DFT results

## Sn3Si5 (R3m, #160), at 2 GPa
HSE06 results
calculated VBM–CBM gap: 0.64 eV